(0001) face of hexagonal-phase La₂O₃ after hydroxylation, with OH at an areal density of 10.0 nm⁻², surface O atom (bonded to H and 2 La, and to Al of the adsorbate; 0.2 Å above the adsorbate-free surface's top heavy atom) beside the adsorbed product of the step O-H* + AlCl3 → O-AlCl2* + HCl, coverage = 0.83/nm2 by r²SCAN ΔSCF on r²SCAN+rVV10 geometries (remark: its lab check passed, but had no case like this; one of several forms of this termination; the surface is metastable, as it has a lower form; the substrate's O line converged slowly; the product may have lower forms; a little less sure, as it converged slowly) => core-level O 1s binding-energy shift (relative to the substrate's own line) 3.75 eV, final-state (screening) part of the O 1s shift (relative to the substrate's own line) 1.73 eV
amorphous Ta₂O₅ with a surface OH density of 4.7 nm⁻², O atom (in C4H10AlO; bonded to C and Al; accepting an H bond from O) of the adsorbed product of the step O-H* + AlMe2(OiPr) → O-AlMe(OiPr)* + CH4, coverage = 0.79/nm2 by r²SCAN ΔSCF on r²SCAN+rVV10 geometries (remark: not checked against measurements; one small patch, and a learned potential made the glass; the surface is metastable, as it has a lower form; the product may have lower forms) => core-level O 1s binding-energy shift (relative to O bonded to C and Al in gaseous AlMe2(OiPr)) -1.13 eV, initial-state part of the O 1s shift (relative to O bonded to C and Al in gaseous AlMe2(OiPr)) -0.14 eV, final-state (screening) part of the O 1s shift (relative to O bonded to C and Al in gaseous AlMe2(OiPr)) -0.99 eV
anatase TiO₂(101) fluorinated to 5.2 terminal and 5.2 bridging F per nm², O atom (in Cl2MoO2; bonded to Mo) of reacted MoO2Cl2 (turned into Cl2FMoO2 (with F from the slab, on F and Ti)), coverage = 0.86/nm2 by r²SCAN ΔSCF on r²SCAN+rVV10 geometries (remark: not checked against measurements; other products may be lower) => core-level O 1s binding-energy shift (relative to O bonded to Mo in gaseous MoO2Cl2) 0.19 eV, initial-state part of the O 1s shift (relative to O bonded to Mo in gaseous MoO2Cl2) 1.75 eV, final-state (screening) part of the O 1s shift (relative to O bonded to Mo in gaseous MoO2Cl2) -1.56 eV
a-In–Ga–Zn–O with cation ratio In:Ga:Zn = 2:3:1, O atom (neighbours Ga at 1.86 Å (which has 4 O), Ga at 1.95 Å (5 O), In at 2.16 Å (4 O); 3.64 Å from the defect) at interstitial H (charge -1; as H on metal; nearest metals In at 1.7 Å, Zn at 2.7 Å, Zn at 2.9 Å, Ga at 3.3 Å and Ga at 3.8 Å) by LAK ΔSCF on r²SCAN geometries (remark: not checked against measurements; a learned potential made the glass; usually not the lowest form at this charge; includes a lasting rearrangement of the glass; without the cell's charged background, about 0.2 eV higher per unit of positive charge) => core-level O 1s binding-energy shift (relative to its element's mean in the defect-free film) 0.34 eV
(001) silicon with HfO₂ over an interlayer of SiO₂, O atom (bonded to 2 Si at 1.64 to 1.65 Å with an angle of 144°; 3.6 Å from the defect's centre; 2.4 Å into the amorphous SiO2 from the Si/SiO2 interface at the channel's lower face) at an O vacancy (charge 0; 0.2 Å into the Si from the Si/SiO2 interface at the channel's lower face) in a stack by HSE06 ΔSCF (remark: atoms' shifts narrowly missed their lab check; one small model of the interface) => core-level O 1s binding-energy shift (relative to the same atom without the defect) 0.04 eV
Ti₃AlC(001)/m-HfO₂(001)/Ti₃AlC(001) stack, O atom (bonded to 1 Si at 1.63 Å, 1 Hf at 2.04 Å and 1 Ti at 2.07 Å; bonded to the added Si; 2.0 Å into the monoclinic HfO2(001) from the electrode's outer plane) at Si on Hf's site (2.9 Å into the monoclinic HfO2(001) from the electrode's outer plane) in a stack by LAK ΔSCF on r²SCAN geometries (remark: atoms' shifts narrowly missed their lab check; one small model of the interface; the stack's own moments are left out) => core-level O 1s binding-energy shift (relative to the same atom without the defect) 1.11 eV
a-In–Ga–Zn–O with cation ratio In:Ga:Zn = 1:2:1, O atom (neighbours Ga at 1.85 Å (which has 4 O), Ga at 1.95 Å (4 O), Ga at 1.97 Å (4 O); 2.09 Å from the defect) at an O vacancy (charge +2; the missing O was bonded to 2 Ga and 1 Zn; nearest metals Ga at 1.9 Å, Zn at 2.3 Å, Ga at 2.6 Å, Zn at 3.2 Å and Zn at 3.2 Å) by HSE06 ΔSCF on r²SCAN geometries (remark: not checked against measurements; a learned potential made the glass; without the cell's charged background, about 0.2 eV higher per unit of positive charge) => core-level O 1s binding-energy shift (relative to its element's mean in the defect-free film) 1.07 eV
HfO₂ on (001) silicon, O atom (bonded to 2 Si at 1.68 to 1.69 Å and 1 Hf at 2.72 Å; 4.3 Å from the defect's centre; 0.4 Å into the amorphous HfO2 from the interface) at a Si dangling bond (backed by three Si) with N in place of the Si (charge 0; 1.0 Å into the Si from the interface) in a stack by HSE06 ΔSCF (remark: atoms' shifts narrowly missed their lab check; one small model of the interface) => core-level O 1s binding-energy shift (relative to the mean line inside the amorphous HfO2 without the defect) 1.33 eV
a-Al₂O₃-coated a-SiO₂, O atom (bonded to 1 Si at 1.68 Å and 2 Al at 1.89 to 1.91 Å; 2.6 Å from the defect's centre; 0.2 Å into the amorphous SiO2 from the interface) at an O vacancy with added H (charge +1; 1.1 Å into the amorphous Al2O3 from the interface) in a stack by r²SCAN ΔSCF on HSE06 geometries (remark: atoms' shifts narrowly missed their lab check; one small model of the interface; includes this model's interface dipole) => core-level O 1s binding-energy shift (relative to the mean line inside the amorphous Al2O3 without the defect) 1.32 eV
a-In–Ga–Zn–O with cation ratio In:Ga:Zn = 3:1:2, O atom (of a hydroxyl; neighbours Zn at 2.14 Å (which has 4 O), In at 2.22 Å (6 O), Zn at 2.23 Å (5 O); H at 0.965 Å; 0.97 Å from the defect) at interstitial H (charge -1; as a hydroxyl; nearest metals Ga at 2.6 Å, In at 2.7 Å, In at 2.7 Å, Zn at 2.8 Å and Zn at 2.8 Å) by r²SCAN ΔSCF (remark: a learned potential made the glass; metals trap two of the electrons, and in HSE06 such forms are almost never as stable as charge +1; includes a lasting rearrangement of the glass; without the cell's charged background, about 0.2 eV higher per unit of positive charge) => core-level O 1s binding-energy shift (relative to its element's mean in the defect-free film) 1.24 eV
zircon-type ZrSiO₄, pair made of a fluorine-for-oxygen substitution and an oxygen vacancy defect, charge +1, atom: O with 1 Si at 1.65 Å and 2 Zr at 2.14 to 2.25 Å, 2.4 Å from the defect by r²SCAN ΔSCF (remark: such values missed their lab check) => core-level O 1s binding-energy shift (relative to the perfect crystal) 0.42 eV, initial-state part of the O 1s shift (relative to the perfect crystal) 0.51 eV, final-state (screening) part of the O 1s shift (relative to the perfect crystal) -0.09 eV
α-cristobalite SiO₂(101) with 4.9 Q³ silanols/nm², O atom (in C10H10O3Y; bonded to 2 O) of the adsorbed product of the step O-Y(C5H5)2* + O3 → O-Y(C5H5)(C5H5O3)* (earlier: YCp3 binds at O-H and loses Cp as CpH), coverage = 0.61/nm2 by PBEsol ΔSCF on r²SCAN+rVV10 geometries (remark: not checked against measurements; the product may have lower forms; less sure, as electrons probably drifted into a level that the hole pulls down) => core-level O 1s binding-energy shift (relative to O bonded to 2 O in gaseous O3) -7.32 eV